First-principles data

crystal	system	method	remark	result
low-density a-InGaZnO$_{4}$ (ρ = 5.53 g/cm³)	H atom (neighbours Zn at 1.66 Å (which has 3 O), Ga at 1.71 Å (4 O); nearest O at 2.45 and 2.51 Å) at an O vacancy holding one H (charge -1; as H on metal; the missing O was bonded to 1 In, 1 Ga and 2 Zn; nearest metals Zn at 1.9 Å, Ga at 1.9 Å, In at 2.3 Å, Zn at 2.4 Å and Ga at 3.5 Å)	HSE06 on r2SCAN geometries	such values missed their lab check, which had only other elements; a learned potential made the glass; it may ionize in a larger cell; metals trap two of the electrons, and in HSE06 such forms are almost never as stable as charge +1	quadrupolar coupling C_Q(²H) 0.093 MHz; asymmetry η$_{Q}$ of the quadrupole coupling tensor 0.10
gas-phase reaction BH3(SMe2) → BH3 + Me2S	-	a collision-limit estimate on r2SCAN-D4//PBE0-D3(BJ)	not checked against measurements	maximum possible log10 k∞ at 200 °C, k∞ in s⁻¹ 3.8; maximum possible log10 k∞ at 300 °C, k∞ in s⁻¹ 6.1; maximum possible log10 k∞ at 400 °C, k∞ in s⁻¹ 7.7